Calculated properties

With r²SCAN+U, we obtain for MnGa2MoO8 (space group Cmmm, #65) a magnetic moment per atom of 0.00 Bohr magnetons per atom.

Calculations on La3Ag3Zn (space group C2/m, #12) with r²SCAN yield a magnetic moment per atom of 0.08 Bohr magnetons per atom.

Calculations on MgCrF4 (space group C2/c) with r²SCAN+U yield a magnetic moment per atom of 0.67 Bohr magnetons per atom.

With r²SCAN+U+rVV10, we obtain for CsTlFe2Cl6 (space group C2/c) a magnetic moment per atom of 0.00 Bohr magnetons per atom.

With r²SCAN, we obtain for RaPtAsO6 (space group P312, #149) a magnetic moment per atom of 0.11 Bohr magnetons per atom.

Calculations on thallium copper carbonate (space group P2_1/c, #14) with r²SCAN yield a magnetic moment per atom of 0.00 Bohr magnetons per atom.

With r²SCAN, we obtain for Na3Mn2TaSe6 (space group C2/m, #12) a magnetic moment per atom of 0.00 Bohr magnetons per atom.

Calculations on Bi6MnSe10 (space group R-3m) with r²SCAN+rVV10 yield a magnetic moment per atom of 0.29 Bohr magnetons per atom.

With r²SCAN+rVV10, we obtain for CsSrPuBr6 (space group P-31c, #163) a magnetic moment per atom of 0.56 Bohr magnetons per atom.

Calculations on C2H10Cr2N2O7 (space group C2/c, #15) with r²SCAN+U+rVV10 yield a magnetic moment per atom of 0.00 Bohr magnetons per atom.

With r²SCAN, we obtain for Sc2MgAg (space group P4mm, #99) a magnetic moment per atom of 0.00 Bohr magnetons per atom.

With r²SCAN+U, we obtain for CoMnPa2O8 (space group I-4, #82) a magnetic moment per atom of 0.00 Bohr magnetons per atom.

Calculations on NaHg2MnCl8 (space group P-1, #2) with r²SCAN+U+rVV10 yield a magnetic moment per atom of 0.33 Bohr magnetons per atom.

Calculations on Sr2ZnReO6 (space group I4/m, #87) with r²SCAN yield a magnetic moment per atom of 0.10 Bohr magnetons per atom.

Calculations on Zr3Ni8In (space group R3m) with r²SCAN yield a magnetic moment per atom of 0.05 Bohr magnetons per atom.

With r²SCAN, we obtain for Y3Ir2Ag (space group P4/mmm, #123) a magnetic moment per atom of 0.00 Bohr magnetons per atom.

With r²SCAN+rVV10, we obtain for C10H10Cl6CoN2 (space group P-1, #2) a magnetic moment per atom of 0.10 Bohr magnetons per atom.

With r²SCAN, we obtain for BaBi4Cu3O12 (space group Im-3, #204) a magnetic moment per atom of 0.00 Bohr magnetons per atom.

With r²SCAN, we obtain for BaSr3Mg (space group C2/m, #12) a magnetic moment per atom of 0.03 Bohr magnetons per atom.

Calculations on Sr3IrAu (space group C2/m, #12) with r²SCAN yield a magnetic moment per atom of 0.00 Bohr magnetons per atom.

Calculations on MnFeSi2 (space group P21) with r²SCAN yield a magnetic moment per atom of 0.79 Bohr magnetons per atom.

Calculations on RbAgPuBr6 (space group P-31c) with r²SCAN+rVV10 yield a magnetic moment per atom of 0.00 Bohr magnetons per atom.

Calculations on V11FeB8 (space group P2/m, #10) with r²SCAN yield a magnetic moment per atom of 0.09 Bohr magnetons per atom.

With r²SCAN+U, we obtain for Mn3Fe2Ti(PO4)6 (space group P1, #1) a magnetic moment per atom of 0.31 Bohr magnetons per atom.

With r²SCAN, we obtain for Nb5Cr4Mn (space group P4/mmm, #123) a magnetic moment per atom of 0.29 Bohr magnetons per atom.

Calculations on K2Co(SeO4)2·2H2O (space group P-1, #2) with r²SCAN+U yield a magnetic moment per atom of 0.00 Bohr magnetons per atom.

Calculations on Fe2Rh3Ir4 (space group C2/m, #12) with r²SCAN yield a magnetic moment per atom of 0.00 Bohr magnetons per atom.

Calculations on Ag2PbF6 (space group P-1, #2) with r²SCAN+rVV10 yield a magnetic moment per atom of 0.00 Bohr magnetons per atom.

Calculations on PuO(CO3) (space group P6_3/mmc, #194) with r²SCAN+U yield a magnetic moment per atom of 0.00 Bohr magnetons per atom.

With r²SCAN, we obtain for Zr2CoP (space group P2_1/m, #11) a magnetic moment per atom of 0.00 Bohr magnetons per atom.

Calculations on Li2AgZnF8 (space group Cmmm) with r²SCAN yield a magnetic moment per atom of 0.12 Bohr magnetons per atom.

With r²SCAN, we obtain for GaTi2V2Se8 (space group Imm2, #44) a magnetic moment per atom of 0.00 Bohr magnetons per atom.